Computed values

r2SCAN meta-GGA gives W6Mo (Fmmm, no. 69) a volume per atom of 15.9 Å³ per atom.